tetragonal Ba₇SrTi₈O₂₄ in #107 / r²SCAN + spin-orbit coupling / valence spin splitting 0.00 meV / conduction spin splitting 0.00 meV
orthorhombic CsLuCdTe₃ in #63 / r²SCAN + spin-orbit coupling / valence spin splitting 0.00 meV / valence spin splitting coefficient α 0.00 eV Å / conduction spin splitting 0.00 meV / conduction spin splitting coefficient α 0.00 eV Å
trigonal LiBaScCl₆ in #163 / r²SCAN + spin-orbit coupling / valence spin splitting 0.00 meV / valence spin splitting coefficient α 0.00 eV Å / conduction spin splitting 0.00 meV / conduction spin splitting coefficient α 0.00 eV Å
rhombohedral Na₄RuH₆ in #167 / r²SCAN + spin-orbit coupling / valence spin splitting 0.00 meV / valence spin splitting coefficient α 0.00 eV Å / conduction spin splitting 0.00 meV / conduction spin splitting coefficient α 0.00 eV Å